According to HSE06, C on O's site next to Zn on Al's site in α-Al2O3 (space group R-3c) (charge -1, spin 1, about C1 symmetry, nucleus: Al with 5 O at 1.86 to 1.99 Å and 1 C at 1.94 Å, 1.94 Å from the atom with the most spin) has a quadrupole coupling eQVzz/h of ²⁷Al of -9.25 MHz, a field-gradient asymmetry η of 0.24, a net spin on the atom (in its Voronoi cell) of 0.053 electrons, a net s spin on the atom (in its PAW sphere) of 0.007 electrons, a net p spin on the atom (in its PAW sphere) of 0.016 electrons and a net d spin on the atom (in its PAW sphere) of 0.013 electrons.